First-principles data

compound; space group; case; functional; remark; result
HfZrO4; Pc; La on Zr's site next to Y on Zr's site, polar orthorhombic phase, Hf and Zr in alternate (001) planes, charge 0, atom: O with 1 O at 1.50 Å, 1 Zr at 2.20 Å, 1 Y at 2.32 Å and 1 Hf at 2.38 Å, 2.3 Å from the defect; r2SCAN meta-GGA; -; "ground-state partial charge on oxygen from Bader analysis -0.76 e; shift in the QTAIM atomic charge of O from its value in the defect-free crystal 0.56 e"
hydroxyl-covered anatase TiO2(001) with a terminal OH density of 4.7 × 10¹⁴ cm⁻²; -; "surface Ti atom (bonded to 5 O, and to I of the adsorbate; 1.5 Å below the adsorbate-free surface's top heavy atom) beside reacted SiH2I2 (split into H2ISi (on O) and I (on Ti)), surface coverage 0.78 nm⁻²"; PBEsol ΔSCF on r2SCAN+rVV10 geometries; "its lab check passed, but had no case like this; the real surface's full reconstruction is left out; other products may be lower; less sure for a transition metal in a compound"; binding energy offset of the titanium 2p3/2 photoemission peak from the substrate's own peak -0.40 eV
hydroxyl-terminated α-Al2O3(0001) at a bridging OH coverage of 15.3 nm⁻²; -; "surface O atom (bonded to H and 2 Al, and to Ru of the adsorbate; donating 2 H bonds to O; level with the adsorbate-free surface's top heavy atom; one of 2 alike) beside the adsorbed product of the step O-H* + RuCp2 → O-Ru(C5H5)* + CpH, surface coverage 0.73 nm⁻²"; PBEsol ΔSCF on r2SCAN+rVV10 geometries; "its lab check passed, but had no case like this; the product may have lower forms"; binding energy offset of the oxygen 1s photoemission peak from the substrate's own peak 1.56 eV
reaction SiH3N(CH3)2* → N(CH3)2* + SiH3* on Ru/Si-terminated CsCl-type RuSi(110) precovered with 2.1 tmm per nm²; -; 0.97 nm² cell, tmm: trimethylenemethane; harmonic transition-state theory on optB88-vdW//rev-vdW-DF2; "the same calculation in rev-vdW-DF2 missed its lab check on clean surfaces' barriers; the layer rearranges into a higher form than its reference, and a lower one may exist; only an estimate, as no saddle converged; may be too fast, as any rise to the separated fragments isn't counted"; log10 γ (reaction probability per gas-phase collision with the surface, no blocking by the layer, 300 °C) -5.2
otherwise adsorbate-free AlAs(110) surface; -; reaction C2H5* → C2H5(g) (desorption of a radical) at a surface Al atom, one As neighbor left uncapped, A_cell = 1.36 nm²; RPBE//r2SCAN+rVV10; not checked against measurements; desorption energy 0.87 eV
carbon; Fd-3m; pair made of H in an interstitial position and substitutional Ge, C1 geometry, q = +1; r2SCAN meta-GGA; -; "average H–C bond length (2 bonds of the defect H, 96-site supercell, single k-point) 1.136 Å; net integrated spin magnetization 0 Bohr magnetons"
a 4-atom Mg cluster on bare WC(0001), ending in W; -; lowest form found, unreacted with the surface; DFT (PBEsol); "the same calculation in r2SCAN+rVV10 missed its lab check; the program warned about an electronic state"; energy required to detach a single atom from the cluster onto the bare surface as an isolated adatom 0.36 eV
amorphous SiO2 with 4.1 OH per nm²; -; "band of the Si-O stretch of OH bonded to Si (mixed with the bend of OH bonded to Si; motion of the slab's own bonds; the 2nd highest in wavenumber of 3 such; one mode per cell) at the reacting site after the step O-H* + SiMe3Cl → O-SiMe3* + HCl, 1.5 nm² cell"; DFT (PBEsol); "such values missed their lab check in r2SCAN+rVV10; one small patch, and a learned potential made the glass; the product may have lower forms"; ν̃_harm 984 cm-1
surface reaction SiH4* ⟶ SiH3* + H* over Si-terminated MnP-type RhSi (011) (b < a < c) bearing 12.6 Si per nm² of precoverage; -; slab cell with a surface area of 1.58 nm²; RPBE//rev-vdW-DF2; "the search may have missed a lower arrangement of the layer; it binds differently on the clean surface"; ΔE_TS relative to the clean surface (gas-phase reference for both) 0.40 eV
3C-SiC; F-43m; C on Si's site next to N on C's site, 3C polytype, charge 0, spin 1/2, about C3v symmetry, nucleus: C with 4 Si at 1.87 to 1.89 Å, 3.55 Å from the atom with the most spin, mean of 3 alike; DD-PBE0 on HSE06 geometries; -; "¹³C Fermi contact term a 10.9 MHz; anisotropic ¹³C HFC A_aniso (A∥ = A_iso + 2A_aniso) 0.20 MHz; Voronoi spin population of the atom 0.001 electrons"
the transition state of the gas-phase protolysis Pt(CH3)(NH2)2Cp + NH3 → Pt(NH2)3Cp + CH4; -; singlet path; ωB97X-D3(BJ); -; "imaginary frequency magnitude 1330 cm-1; d(Pt–H) of the additional bond between the reactants 1.88 Å; MBO(Pt–H) for the additional bond between reactants 1 and 2 0.14; Hirshfeld charge of the first reactant fragment 0.08 e"
the reaction Al(Me-amd)Cl2* → AlCl2* + Me-amd* on Al-terminated Ni2Al3(10-11); -; Me-amd: N,N'-dimethylacetamidinate; rev-vdW-DF2; the barrier may be far too high, as the path may not begin at the reactant's lowest pose; "transition-state Al–N bond length for the bond being broken 2.64 Å; absolute value of the transition-state imaginary frequency, frozen slab 63 cm-1; Bader charge on the adsorbate in the transition state (net) -1.72 e; ΔZPE‡ (forward) 0.00 eV"